DFT results

indium zinc oxide (amorphous, 1 In per 3 Zn), O atom (bonded to 1 In and 3 Zn; 3.07 Å from the defect) at interstitial H (charge -1; as H on metal; nearest metals Zn at 1.6 Å, Zn at 1.8 Å, Zn at 1.8 Å, Zn at 2.5 Å and Zn at 3.3 Å) / HSE06 on r2SCAN geometries (remark: such values missed their lab check; a learned potential made the glass; usually not the lowest form at this charge) / NQCC C_Q for ¹⁷O 2.69 MHz
a-Si2N2O with 1.7 NH2, 3.4 OH and 3.4 NH surface sites per nm², band of the Si-O stretch of OH bonded to Si (the lower in wavenumber of 2 such; 2 modes per cell), 1.2 nm² cell / r2SCAN+rVV10 (remark: not checked against measurements; one small patch, and a learned potential made the glass) / IR band intensity per simulation cell (electric field along the surface normal) 12 km/mol
N interstitial at the coincidence-site-lattice interface between RuAl(110) and Ti-terminated TiN(111), one solute atom per 1.64 nm², matched at 13:21 surface cells, rotated by 11.3°, TiN strained by 1.7% and -1.2% / DFT (r2SCAN) (remark: this method missed its lab check; an idealized interface, with no sites tried inside the TiN; the conductor would break within itself first) / Δ(2γ_int) per solute atom in the Rice-Wang model, solute on the TiN fracture surface (negative = embrittling) -0.77 eV / change in work of separation per unit area, solute on the TiN fracture surface -0.08 J/m²
non-crystalline InGaZnO4, Ga atom (bonded to 4 O; 3.48 Å from the defect) at an O vacancy (charge +2; the missing O was bonded to 3 In; nearest metals In at 2.1 Å, In at 2.2 Å, In at 2.2 Å, Zn at 3.0 Å and In at 3.2 Å) / DFT (r2SCAN) (remark: such values missed their lab check; a learned potential made the glass) / ⁷¹Ga quadrupole coupling C_Q (eQV_zz/h) -16.0 MHz / asymmetry ηQ of the quadrupole coupling tensor 0.46
bond scission of adsorbed SiHCH3 that gives CH3* and SiH* on the Si-terminated (111) surface of NiSi2 / harmonic transition-state theory on optB88-vdW//rev-vdW-DF2 (remark: the same calculation in rev-vdW-DF2 missed its lab check on barriers) / log10 of the rate constant of the forward reaction in s⁻¹ at 200 °C -1.3 / log10 of the rate constant of the forward reaction in s⁻¹ at 300 °C 1.1 / log10 of the rate constant of the forward reaction in s⁻¹ at 400 °C 2.8 / log10 of the reverse rate constant in s⁻¹ at 300 °C, per site at unit coverages -1.1
bare Ru(0001), reaction HfCp2Cl2 → C10H9Cl2Hf* + H* (by C-H scission; HfCp2Cl2 = dichlorobis(cyclopentadienyl)hafnium) at a full inhibitor layer of acetic acid (bound by AcOH → C2H3O2* + ½ H2; 7.6 per nm²), less one molecule per cell,, 1.57 nm² cell, gas at 10 Pa / transition-state theory on rev-vdW-DF2//r2SCAN+rVV10 (remark: not checked against measurements; with estimated vibrations) / log10 of the forward rate constant from the adsorbed state (s⁻¹) at 250 °C -11.5
(110)-cut slab of alpha-PbO2-type TiO2 (Pbcn) with 2 cationic layers and vacuum on both sides, indexed on a 4.5 × 5.5 × 4.9 Å cell, bare / r2SCAN+rVV10 (remark: not checked against measurements; the k-mesh can miss a band edge) / E_vac − E_VBM averaged over both surfaces 7.83 eV / mean electron affinity of the two faces 4.53 eV / calculated bandgap (counting any surface states) 3.29 eV
amorphous Si3N4, surface groups: 4.3 NH2/nm² + 4.3 NH/nm², B2H6 adsorbed, 1.16 nm² cell / transition-state theory on r2SCAN+rVV10 (remark: not checked against measurements; one patch of a glass that a learned potential made; the slab has a lower form) / Arrhenius E_des for intact molecular desorption at 250 °C 0.29 eV / log10 of the prefactor of molecular desorption in s⁻¹ at 250 °C 14.8 / log10 k_des (k_des in s⁻¹) for desorption of the intact molecule at 150 °C 11.3 / log10 k_des (k_des in s⁻¹) for desorption of the intact molecule at 250 °C 12.0 / log10 k_des (k_des in s⁻¹) for desorption of the intact molecule at 350 °C 12.4 / log10 k_des (k_des in s⁻¹) for desorption of the intact molecule at 450 °C 12.7